First-principles data

* cubic diamond (C), substitutional Be dopant (Be_C), charge +1, spin 3/2, about Td symmetry, nucleus: C with 4 C at 1.53 to 1.55 Å, 3.9 Å from the atom with the most spin, mean of 12 alike: DD-PBE0 on HSE06 geometries isotropic ¹³C hyperfine coupling a 4.10 MHz, axial ¹³C hyperfine coupling b (A∥ = a + 2b) 1.75 MHz, net spin on the atom (in its Voronoi cell) 0.037 electrons
* GaAs (F-43m, cubic), Ge substituting for As at the Ga core of the full 60° dislocation, Burgers vector 1/2⟨110⟩, line along ⟨110⟩, glide plane (111), core structure: glide set, with a 5/7 ring and a single period, one defect per 16.0 Å of line: HSE06 on r2SCAN geometries (remark: not checked against measurements) most stable charge state (at the core, Fermi level at mid-gap) -1 e, most stable charge state (in the bulk, Fermi level at mid-gap) -1 e